Simulation summary

formula & symmetry & case & theory & remark & result \\
\hline
rhombohedral MgMn₂GeO₆ & R3 & - & MACE-MPA-0 (machine-learned potential) & not the ground state & lowest optical phonon at the zone centre (negative if imaginary) 162.7 cm⁻¹ \\
monoclinic Te₂SeSO₈ & Cm & uniaxially strained by -2.4% along [100], zero transverse strain & GGA-PBEsol & - & calculated smallest direct gap 2.906 eV \\
BeZn4Se5 & I-4 & on the lattice of BeCd4Se5 & HSE06 hybrid DFT & - & mean electron effective mass 0.13 m_e \\
monoclinic Nb₃Co₂Rh & Cm & at a pressure of 6 GPa & r2SCAN meta-GGA & - & volume 14.2 Å³/atom \\
Mg6SnAl & P4/mmm & +1% biaxial strain in the (100) plane & r2SCAN meta-GGA & - & density of states within about 0.2 eV of the Fermi level 0.396 states/eV per atom; energy relative to the unstrained cell 1.442 meV/atom; mean in-plane stress, positive in tension 0.965 GPa \\
Pt7Ge & Fm-3m & +2% uniaxial strain along [110] & GGA-PBEsol & - & density of states within about 0.2 eV of the Fermi level 1.064 states/eV per atom; energy relative to the unstrained cell 2.024 meV/atom; uniaxial stress, positive in tension 2.206 GPa \\
monoclinic CaAg₂GeS₃Se & P2₁ & - & HSE06 hybrid DFT & - & formation energy -0.81 eV/atom \\
monoclinic CoAl₂Ge₂ & C2/m & - & MACE-MPA-0 (machine-learned potential) & - & volume 15.6 Å³/atom \\
rhombohedral Ba₆Mo₂N₆O & R-3 & - & r2SCAN meta-GGA & - & volume 22.3 Å³/atom \\
alpha-Zn2V2O7 & C2/c & - & GGA-PBEsol & - & calculated band gap 2.46 eV \\
CaPbZn2O2S2 & P3m1 & on the lattice of SrPbZn2O2S2 & rev-vdW-DF2 & - & bulk modulus 54 GPa \\
monoclinic La₃CuO₆ & P2/m & - & r2SCAN meta-GGA & - & hole mass (harmonic mean over directions) 2.630 m_e; shear modulus (Hill average) 53.61 GPa; Young's modulus (Hill average) 141.4 GPa; Poisson's ratio (Hill average) 0.318; longitudinal speed of sound in a polycrystal 5.585 km/s \\
monoclinic La₄ZnCd₂HgSi₄ & C2 & - & r2SCAN meta-GGA & - & shortest distance from Si to its first shell of neighbours 2.403 Å; longest distance from Si to its first shell of neighbours 2.588 Å \\
trigonal Ba₆Mo₃O₁₄ & P3 & - & DFT-LDA & - & density of states within about 0.4 eV of the Fermi level 0.597 states/eV per atom; spin polarisation near the Fermi level 24.44 %; largest spin moment on one atom 0.445 μB \\
rhombohedral W₆AgSe₈ & R-3 & - & PET-OMat-S (machine-learned potential) & - & formation energy -0.29 eV/atom \\
orthorhombic NiPt & Amm2 & ε_[001] = -0.5%, uniaxial & GGA-PBEsol & - & volume 12.9 Å³/atom \\
Hg4ZnS4Se & R3m & - & SevenNet-0 (machine-learned potential) & - & shear modulus (Hill average) 12.41 GPa; Young's modulus (Hill average) 34.27 GPa; elastic constant C11 67.12 GPa; elastic constant C12 39.39 GPa; elastic constant C13 34.16 GPa; elastic constant C33 81.42 GPa \\
Cr2Pt2AgAu3 & Fmmm & - & DFT-LDA & - & density of states within about 0.2 eV of the Fermi level 0.668 states/eV per atom; spin polarisation near the Fermi level 81.83 %; largest spin moment on one atom 3.503 μB \\
YNi2Ga2 & Fddd & - & DFT-LDA & - & formation energy -0.57 eV/atom \\
monoclinic Cs₂Mg₂Zn₆As₃P₃ & C2 & C2-ordered, unlike-pair fraction 67% & HSE06 hybrid DFT & - & volume 23.5 Å³/atom \\
BaMoF6 & R-3 & - & EV93 & - & spin polarisation near the Fermi level 100 %; largest spin moment on one atom 1.773 μB \\
monoclinic SbAlPAs & Cm & - & r2SCAN meta-GGA & - & formation energy -0.13 eV/atom \\
monoclinic Al₄PAsSb₂ & Cm & - & MACE-MPA-0 (machine-learned potential) & - & volume 25.5 Å³/atom \\
IrCo2AgAl4 & R-3m & - & MACE-MPA-0 (machine-learned potential) & without LO-TO splitting & highest zone-center phonon frequency 316 cm-1 \\